Calculated properties

[r²SCAN+rVV10] Al7As4PS3(110) slab (space group Pmc21): E_surf = 0.77 J/m²